DFT results

PBEsol predicts that diffusion of the interstitial H along the Σ13 (510)[001] symmetric tilt grain boundary in rock-salt TiN (remark: not checked against measurements) has a defect segregation energy, E<sub>seg</sub>, from the TiN bulk to the boundary (negative for attraction) of -2.76 eV.